Simulation summary

Calculations on CF<sub>2</sub> adsorbed on fluorinated rutile SnO<sub>2</sub>(110) with 4.7 terminal and 4.7 bridging F per nm² (adsorbed without dissociation, 0.78/nm²) with r2SCAN+rVV10 (remark: at best metastable, as a reacted form is lower in r2SCAN+rVV10; a bond of the surface opens) yield a deformation energy of the surface of 1.97 eV, a deformation energy of the adsorbate of 0.08 eV, an interaction energy of the deformed adsorbate and surface of -2.90 eV, a nonlocal dispersion term of the adsorption energy of -0.22 eV, a zero-point energy change on adsorption of 0.12 eV and a highest harmonic wavenumber of the adsorbate of 1261 cm-1.
With rev-vdW-DF2 with HSE06 band edges, we obtain for magnesium on the barium site in tetragonal barium titanate in P4mm (chemical potentials referenced to the elemental phases) (remark: the perfect host is probably unstable at 0 K; not checked against measurements) a formation energy with Fermi level in mid gap of 2.46 eV and a most stable charge with Fermi level in mid gap of 0.00 e.
Calculations on an O atom (bonded to 3 In and 1 Zn; 3.89 Å from the defect) at interstitial H (charge +1; as a hydroxyl; nearest metals Zn at 2.5 Å, Zn at 2.6 Å, In at 2.7 Å, In at 2.8 Å and Ga at 2.9 Å) in amorphous mixed oxide of indium, gallium and zinc in the atomic proportions 1:1:2 with DFT (r2SCAN) (remark: such values missed their lab check; a learned potential made the glass; includes a lasting rearrangement of the glass) yield a quadrupole coupling C_Q of ¹⁷O of -2.94 MHz and a field-gradient asymmetry η of 0.41.
With RPBE + a wind-force scattering model, we obtain for the migration of a substitutional Nb impurity atom into a neighboring V_W in tungsten in Im-3m (hop length 2.74 Å, hop vector (0.5, 0.5, 0.5) in units of the lattice vectors a, b, c) (remark: the same calculation in r2SCAN missed its lab check; the calculated sign isn't robust; its sign is often wrong in transition metals) an electron-wind coefficient K, the wind's effective charge times the resistivity (negative if pushed along the electron flow) (current along the jump) of 43 μΩ cm.
With PBEsol + non-self-consistent spin-orbit coupling on rescaled r2SCAN geometries, we obtain for a freestanding 1.06 nm thick membrane with (110) surface orientation, made of IrAl in Pm-3m (5-atomic-layer slab, ordered O adsorption on the top side at a coverage of 7.9 × 10¹⁴ atoms/cm²) a density of states at the Fermi level (per atom of the conductor) of 0.288 states/(eV atom).
With a collision-limit estimate on ωB97M(2)//PBE0-D3(BJ), we obtain for the gas-phase reaction Rh(iPr-amd)(C2H4)2 → Rh(C2H4)2 + iPr-amd (iPr-amd: N,N'-diisopropylacetamidinato) (remark: not checked against measurements; far from the other functionals) a log10 of an upper bound on the high-pressure rate constant in s⁻¹ (200 °C) of -17.3, a log10 of an upper bound on the high-pressure rate constant in s⁻¹ (300 °C) of -10.6 and a log10 of an upper bound on the high-pressure rate constant in s⁻¹ (400 °C) of -5.9.
Calculations on gaseous SiCl2(NH2)2 (name: diaminodichlorosilane) with ωB97M-V//ωB97X-D3(BJ) yield a change in the cation's energy on relaxing from the neutral's geometry of -0.89 eV.
Calculations on electron-impact ion-pair formation from gas-phase InI<sub>2</sub> giving InI⁺ and I⁻ with PBE0-D3(BJ)//ωB97X-D3(BJ) (remark: not checked against measurements) yield a thermochemical threshold energy at 0 K of 6.85 eV.
Calculations on the gas-phase reaction Ga(C<sub>2</sub>H<sub>5</sub>)<sub>3</sub> + N<sub>2</sub>H<sub>4</sub> → Ga(NH<sub>2</sub>NH)(C<sub>2</sub>H<sub>5</sub>)<sub>2</sub> + C<sub>2</sub>H<sub>6</sub> with ωB97X-D3(BJ) yield a reaction entropy at 298 K and 1 bar of -11.5 J/(mol K) and a zero-point contribution to the reaction enthalpy of 1.3 kJ/mol.
With DFT (r2SCAN), we obtain for an undercoordinated Si atom with three O neighbours near the interface of 4H-SiC/SiO<sub>2</sub> on the polar faces of the 4H-SiC (4.6 Å into the amorphous SiO2 from interface 1, the Si face, (0001), of 4H-SiC against SiO2, total charge 0, reaction: Si-H + HF → Si-F + H2) (remark: one path at one site in one model; only H's modes are counted; not checked against measurements) a zero-point correction to the forward barrier (with hydrogen) of -0.131 eV, a zero-point correction to the forward barrier (with deuterium) of -0.092 eV, a zero-point correction to the reverse barrier (with hydrogen) of 0.062 eV, a zero-point correction to the reverse barrier (with deuterium) of 0.044 eV, a zero-point correction to the reaction energy (with hydrogen) of -0.192 eV and a zero-point correction to the reaction energy (with deuterium) of -0.136 eV.
With r2SCAN-D4//ωB97X-D3(BJ), we obtain for dissociative ionization of gaseous POBr into PO + Br⁺ + 2 e⁻ by electron impact (remark: not checked against measurements) a thermochemical threshold energy at 0 K of 15.04 eV.
With r2SCAN+rVV10, we obtain for ClF<sub>3</sub>(ads) on dehydrated amorphous SiO<sub>2</sub>, 1.4 free OH per 100 Å², strained Si exposed (adsorbed without dissociation, 0.69/nm²) (remark: this method missed its lab check; one small patch, and a learned potential made the glass; the surface is metastable, as it has a lower form; at best metastable, as a reacted form is lower in r2SCAN+rVV10) an adsorption energy (negative if bound) of -0.67 eV.
Calculations on the reactant complex of the gas-phase oxidative addition Ru(cymene) + SiH2Cl2 → RuH(SiHCl2)(cymene) (triplet; cymene: p-cymene) with ωB97X-D3(BJ) (ωB97X-V for some structures) yield an entropy at 298 K and 1 bar relative to the separated reactants of -158.4 J/(mol K).
With DFT (r2SCAN), we obtain for Hf<sub>0.5</sub>Zr<sub>0.5</sub>O<sub>2</sub> in the tetragonal P42/nmc structure with Sc replacing 6.25% of the cations, charge-balanced by vacancies on 1.56% of the O sites (epitaxial constraint: polar phase (001), biaxial strain -1%, orientation of lowest energy for this phase, 1 SQS, Hf<sub>15</sub>Zr<sub>15</sub>Sc<sub>2</sub>O<sub>63</sub>) (remark: the same calculation in r2SCAN+rVV10 missed its lab check) an energy relative to the polar Pca21 film of 38.3 meV per formula unit.
Calculations on the reaction MoCl5 → MoCl4* + Cl* (dissociative adsorption) on adsorbate-free Rh(111) (periodic surface cell, 0.99 nm²) with transition-state theory on RPBE//r2SCAN+rVV10 (remark: r2SCAN+rVV10 missed its lab check on barriers; its electronic state is in doubt; r2SCAN+rVV10's magnetism here may be an artefact) yield a log10 of the rate constant of crossing the barrier in s⁻¹ (from the adsorbed state, 100 °C) of 11.1, a log10 of the rate constant of crossing the barrier in s⁻¹ (from the adsorbed state, 200 °C) of 11.5, a log10 of the rate constant of crossing the barrier in s⁻¹ (from the adsorbed state, 300 °C) of 11.7 and a log10 of the rate constant of crossing the barrier in s⁻¹ (from the adsorbed state, 400 °C) of 11.9.
With hybrid DFT (HSE06), we obtain for interstitial H near the interface of amorphous Al2O3 on β-Ga2O3(-201) (0.0 Å into the β-Ga2O3 from interface 2, bonded to 1 O at charge +1, bonded to 1 Ga at charge -1) (remark: one site in one model; one charge is only metastable; the H stays a proton, with its electrons on the stack's own atoms; this method missed its lab check) a transition level above valence band of β-Ga2O3 (+1/0) of 5.13 eV, a transition level below conduction band of β-Ga2O3 (+1/0) of -0.94 eV, a transition level above valence band of amorphous Al2O3 (+1/0) of 4.42 eV and a transition level below conduction band of amorphous Al2O3 (+1/0) of 1.02 eV.